First-principles data

crystal	theory	remark	result
amorphous Si80Al20 oxynitride with 60% N	r2SCAN with HSE06's shift	a learned potential made the glass	theoretical optical band gap Eg from the Tauc plot 5.07 eV; n (λ = 633 nm) 1.840
amorphous Ta38Al36Ti26 oxide	r2SCAN+rVV10	a learned potential made the glass	density ρ 5.456 g/cm³; Young's modulus 111 GPa; average cation CN 5.18; bond length (mean) 1.906 Å; energy of formation -3.14 eV/atom
amorphous (ZnO)₀.₄₁₁(Ga₂O₃)₀.₁₄₃(SiO₂)₀.₂₈₆(SnO₂)₀.₁₆	r2SCAN meta-GGA	a learned potential made the glass	low-frequency dielectric constant 9.88
amorphous (SiO₂)₀.₃₅(TiO₂)₀.₀₇(TeO₂)₀.₅₈	r2SCAN with HSE06's shift	a learned potential made the glass	theoretical optical band gap Eg from the Tauc plot 3.68 eV; n (λ = 633 nm) 1.945
amorphous Ge₉Sb₃₂Se₅₉	r2SCAN with HSE06's shift	a learned potential made the glass	n (λ = 1550 nm) 3.153
amorphous (ZnO)₀.₇₄₃(In₂O₃)₀.₀₉₃(SiO₂)₀.₁₆₄	r2SCAN meta-GGA	a learned potential made the glass	low-frequency dielectric constant 11.9
amorphous (In₂O₃)₀.₇₃₉(WO₃)₀.₁₃₉(HfO₂)₀.₁₂₂	r2SCAN meta-GGA	a learned potential made the glass	low-frequency dielectric constant 17.9
amorphous Nb43Zr41Al9Ta7 oxide	r2SCAN meta-GGA	a learned potential made the glass	low-frequency dielectric constant 20.9
amorphous (SiO₂)₀.₆₇₅(La₂O₃)₀.₂₀₅(Y₂O₃)₀.₁₁₉	r2SCAN meta-GGA	a learned potential made the glass	ΔEf -3.345 eV/atom
amorphous Mg₀.₅₂Si₀.₃₈Ta₀.₁O₁.₃₁₁N₀.₁₄₆	HSE06 hybrid DFT	a learned potential made the glass	theoretical E_gap (incl. tail states) 4.51 eV
amorphous Zr₆₀Si₂₆P₁₄	r2SCAN meta-GGA	a learned potential made the glass	density ρ 5.719 g/cm³; average coordination number Z 11.3; bond length (mean) 3.005 Å; energy of formation -0.801 eV/atom
amorphous W₄₁Al₁₃Ir₁₃N₃₃	r2SCAN meta-GGA	a learned potential made the glass	density ρ 13.45 g/cm³; average coordination number Z 8.71; bond length (mean) 2.589 Å; energy of formation -0.185 eV/atom
glassy Al19.3Si14.6La4.6O54.1N7.4	r2SCAN meta-GGA	a learned potential made the glass	ΔEf -2.875 eV/atom
amorphous Si62Al22B16 oxynitride with 34% N	r2SCAN with HSE06's shift	a learned potential made the glass	theoretical optical band gap Eg from the Tauc plot 5.50 eV; n (λ = 633 nm) 1.696
amorphous Sb₃₅Te₄₀Se₂₅	r2SCAN with HSE06's shift	a learned potential made the glass	n (λ = 1550 nm) 4.578
amorphous Ge₂₃Sb₂₃Se₅₄	r2SCAN+rVV10	a learned potential made the glass	density ρ 4.942 g/cm³; Young's modulus 21.6 GPa; average coordination number Z 2.75; bond length (mean) 2.542 Å; energy of formation -0.145 eV/atom
amorphous (La₂O₃)₀.₃₆₁(TeO₂)₀.₆₃₉	r2SCAN meta-GGA	a learned potential made the glass	low-frequency dielectric constant 18.0
amorphous (HfO₂)₀.₇₈₈(Al₂O₃)₀.₁₄₅(Ta₂O₅)₀.₀₆₇	r2SCAN+rVV10	a learned potential made the glass	density ρ 8.068 g/cm³; Young's modulus 146 GPa; average cation CN 5.87; bond length (mean) 2.035 Å; energy of formation -3.54 eV/atom
amorphous Si54N46 at 2.725 g/cm³	r2SCAN meta-GGA	a learned potential made the glass	low-frequency dielectric constant 10.8
amorphous Si₅₅C₂₄H₂₁ (at.%, ρ = 2.424 g/cm³)	r2SCAN meta-GGA	a learned potential made the glass	low-frequency dielectric constant 11.2
amorphous Hf₀.₇₄La₀.₂₆O₁.₂₀₃N₀.₄₄₅	r2SCAN+rVV10	a learned potential made the glass	density ρ 8.784 g/cm³; Young's modulus 122 GPa; average cation CN 6.23; bond length (mean) 2.245 Å; energy of formation -3.16 eV/atom
amorphous Si78Zr22 oxynitride with 28% N	r2SCAN+rVV10	a learned potential made the glass	density ρ 3.207 g/cm³; Young's modulus 119 GPa; average cation CN 4.39; bond length (mean) 1.796 Å; energy of formation -2.50 eV/atom
amorphous (In₂O₃)₀.₂₉₉(SnO₂)₀.₅₄₅(SiO₂)₀.₁₅₆	r2SCAN+rVV10	a learned potential made the glass	density ρ 6.231 g/cm³; Young's modulus 108 GPa; average cation CN 5.53; bond length (mean) 2.068 Å; energy of formation -1.91 eV/atom
amorphous Hf70La16Al14 oxide	r2SCAN meta-GGA	a learned potential made the glass	low-frequency dielectric constant 18.2
Co₅₈Nb₁₆Si₁₆B₁₀ glass	r2SCAN meta-GGA	a learned potential made the glass	density ρ 7.899 g/cm³; average coordination number Z 12.0; bond length (mean) 2.530 Å; energy of formation -0.138 eV/atom
amorphous Ge₁₈Si₂₀Te₆₂	r2SCAN meta-GGA	a learned potential made the glass	low-frequency dielectric constant 15.7
amorphous Ag₅Si₁₁Te₈₄	r2SCAN with HSE06's shift	a learned potential made the glass	n (λ = 1550 nm) 4.387
amorphous Si₀.₇₈Y₀.₂₂O₁.₆₉₈N₀.₁₂₈	a learned potential	-	density ρ 2.924 g/cm³; atomic density (N) 70.68 atoms/nm³; average cation coordination 4.505
amorphous Sb₂₇Te₇₃	r2SCAN with HSE06's shift	a learned potential made the glass	n (λ = 1550 nm) 5.003
amorphous Si₀.₇₃B₀.₂₇O₀.₈₉₄N₀.₆₄₇	r2SCAN with HSE06's shift	a learned potential made the glass	theoretical optical band gap Eg from the Tauc plot 5.30 eV; n (λ = 633 nm) 1.683
amorphous (ZnO)₀.₈₇₆(Al₂O₃)₀.₁₂₄	r2SCAN+rVV10	a learned potential made the glass	density ρ 4.857 g/cm³; Young's modulus 95.1 GPa; average cation CN 4.14; bond length (mean) 1.937 Å; energy of formation -1.96 eV/atom
amorphous As₃₉Te₉Se₅₂	r2SCAN+rVV10	a learned potential made the glass	density ρ 4.647 g/cm³; Young's modulus 17.2 GPa; average coordination number Z 2.41; bond length (mean) 2.465 Å; energy of formation -0.0126 eV/atom